DFT results

| crystal | space group | case | functional | remark | result |
|---|---|---|---|---|---|
| BaZrO3 | No. 167 | Nb-on-Zr substitution | r²SCAN with HSE06 band edges | further charges may be stable | emission width at 300 K (hole capture at charge 0) 0.68 eV |
| MnCo5Ga2 | No. 139 | - | r²SCAN with spin–orbit coupling | - | orbital moments (spins along c, Mn) 0.018 μB; orbital moments (spins along a, Mn) 0.015 μB |
| Fr3Ru2O8 | No. 166 | - | r2SCAN | - | spin wave stiffness 44 meV Å²; exchange stiffness 0.18 pJ/m |
| TlTaS3 | Pnma | Gd on Tl's site, in the growth that favours it most | r²SCAN with HSE06 band edges | further charges may be stable | formation energy with Fermi level at valence band top (charge +2) -0.87 eV; formation energy with Fermi level at valence band top (charge +1) 0.20 eV; formation energy with Fermi level at valence band top (charge 0) 1.29 eV |
| ZrCr2Al4 | No. 139 | - | r²SCAN with spin–orbit coupling | - | orbital moments (spins along c, Cr) -0.001 μB; orbital moments (spins along a, Cr) -0.007 μB |
| Y6ZrO12 | R-3 | - | r2SCAN | - | other spins edge below the valence band top 0.05 eV; other spins edge above the conduction band bottom 4.74 eV |
| Y5ScN6 | C2/m | interstitial N | HSE06 | - | transition level above valence band (+1/0) 0.49 eV; transition level below conduction band (+1/0) 0.58 eV; transition level above valence band (0/-1) 0.49 eV; transition level below conduction band (0/-1) 0.58 eV |
| Pb4ZrTi3O12 | I4mm | Pb on Zr's site, in the growth that favours it most | r²SCAN with HSE06 band edges | - | formation energy with Fermi level at valence band top (charge 0) 0.84 eV |